Calculated properties

Formula  Symmetry  System  Theory  Remark  Average electron effective mass [m_0]  experiment
GeO₆Sn₂Zn₃  P4mm  -  LDA  -  0.61  -
Ag₂MgSiTe₄  I4̄2m  uniaxial strain ε = -0.5% along [110]  r²SCAN  -  0.15  -
HgMg₅S₄Se₂  P3m1  ε_biax = -4.5% in the (112̄0) plane, all other strains zero  MGGAC  -  0.33  -
CuC2N3  Cmcm  +2% uniaxial strain along [001]  r2SCAN+D3(BJ)  -  0.36  -
AgO₂Sc  P6₃/mmc  in the LuAgO₂ lattice  r2SCAN-L  -  0.59  -
CrO₁₂W₃  Cm  under 10 GPa  r²SCAN  doubtful  1.50  -
CdZn5S6  R3  +4.5% uniaxial strain along [11-20]  SOGGA  -  0.15  -
InS₂Sc  P6₃/mmc  ε_biax = -0.5% in the (101̄0) plane  r2SCAN+rVV10+SOC  -  0.41  -
Br₅CsSn₂  I4/mcm  uniaxial strain ε = +3% along [110]  PBEsol+D3  -  0.40  -
Cd₆MgS₆Se₂Zn  Fmm2  ε_biax = +1.2% in the (010) plane  r²SCAN  -  0.16  -
Ge₂O₇Sr₃  I4/mmm  -  TASK  -  0.42  -
CdCs₄Sn₂Zn  C2/m  -  optB86b-vdW  -  0.49  -
C₇H₈O₂Te  P1̄  -  rev-vdW-DF2  -  2.24  -
Ba₄LiNb₂O₁₂Ta  I4/mmm  -  GGA-PBEsol  -  0.83  -
C₈H₆S₂  P2₁/c  -  r2SCAN+D4  doubtful: the k-points may have missed a band edge, or a crossing of bands  2.86  -
AgAuBa₄O₆  Cmcm  under 10 GPa  r²SCAN  -  1.14  -
alpha-quartz germanium dioxide  -  -  MS2  -  0.40  -
Hf3ZrO8  I-42m  -1% biaxial strain in the (001) plane  GGA-PBEsol  -  0.91  -
F₆K₂LaNa  I4/m  ε_biax = +1.5% in the (001) plane, all other strains zero  GGA-PBEsol  -  0.57  -
AlLaO₆ScY  R3  uniaxial strain ε = -0.5% along [112̄0]  r²SCAN  doubtful  3.49  -
silicon carbide (SiC)  P3m1  applied [112̄0]–[0001] shear of +1.5%  r²SCAN  -  0.35  unstrained SiC (α, P63mc): electron mass 0.6 m_e (averaged effective mass)
wolframite-type ScTaO4  P2/c  -  vdW-DF-C09  doubtful  1.60  -
germanium tetrafluoride (GeF₄)  C2/c  -  HSE06+D3  -  0.73  -
Ag₂HfO₆Se  Fm3̄m  in the Ag₂HfTeO₆ lattice  GGA-PBEsol  -  0.27  -
GaInS₃  Cmc2₁  ε_biax = -1.2% in the (010) plane  r2SCAN+rVV10  -  0.25  -
Bi₄MgO₈Sr  Cm  -  rev-vdW-DF2  -  0.59  -
2H-barium nickelate  -  ε_biax = +1% in the (0001) plane  HSE  doubtful  1.40  -
ordered Ga₀.₄Al₀.₆P  R3m  -  r²SCAN  -  0.35  -
C₂H₁₂Ga₂N₂  P2₁/c  -  r2SCAN+D4+SOC  -  1.09  -
K2TeCl4Br2  I4/mmm  -  HSE  -  0.53  -
C₉H₉ClN₂O₂  P1̄  -  rVV10  doubtful  2.86  -
C₁₁H₁₅CuCl₂N₂O₂  P1  under 4 GPa  r2SCAN+D3(BJ)  doubtful  3.52  -